Calculated properties

| Crystal | Space group | Case | experimental value | Method | Remark | Result |
|---|---|---|---|---|---|---|
| monoclinic Ba₄Tb₈Rh₁₄Ir₉ | P2/m | - | - | DFT-r2SCAN | - | K0 136 GPa |
| Ti30Si6Sb18O | P-62m | no spin | - | DFT-r2SCAN | - | volume per atom 17.5 A^3/atom |
| Magnéli phase Ti₉O₁₇ | - | - | - | DFT-r2SCAN | - | modulus of rigidity 100 GPa; elastic modulus 258 GPa |
| hexagonal ScHfTi₂N₄ | P6₃mc | - | - | DFT-r2SCAN | - | calculated VBM–CBM gap 0.00 eV |
| AlTi7N8 | Fm-3m | (100) surface | - | DFT-r2SCAN | - | adsorption energy E_ads of H at the r2SCAN level -0.26 eV; OH adsorption energy using the regularized-restored SCAN (r²SCAN) functional -1.37 eV; ΔE(H*) − ΔE(OH*) computed with r2SCAN 1.11 eV |
| trigonal CoTe₃ | P3̄1m | - | - | r2SCAN+rVV10 | - | volume per atom 25.0 A^3/atom |
| BaSi5BO2N7 | P1 | - | - | DFT-r2SCAN | - | net spin moment 0.00 Bohr magnetons per atom |
| tetragonal VNi₂Be | P4/mmm | (001)-oriented surface, without spin polarization | - | DFT-r2SCAN | - | surface energy 2.59 J m⁻² |
| monoclinic Pr₃SmPd₂Sn₂O₁₄ | C2/m | - | - | DFT-r2SCAN | 4f levels left out | calculated minimum vertical gap between the valence and conduction bands 1.50 eV |
| orthorhombic Zr₃Ta₂Ga₃C | Cmcm | (110)-oriented surface | - | DFT-r2SCAN | - | vacuum work function 4.44 eV |
| monoclinic Sr₃GeSi₂O₉ | C2/c | - | - | DFT-HSE06 | - | calculated VBM–CBM gap 5.96 eV |
| hexagonal BaAl2O4 | P63 | - | BaAl2O4 (hexagonal, P63): formation enthalpy = -2324.2 kJ/mol (298 K) | DFT-r2SCAN | - | E_form -3.34 eV atom⁻¹ |